## clean Si(001)-2×1, band of the Si-Si stretch of SiH2 bonded to two Si (mixed with the motion of the slab's own bonds; the higher in wavenumber of 2 such; one mode per cell) at the reacting site after the step SiH2(g) → SiH2* (at the two atoms of one dimer (bare Si and bare Si)), 2.4 nm² cell
DFT (PBEsol) results
remark: the product may have lower forms
harmonic normal-mode frequency: 502 cm^-1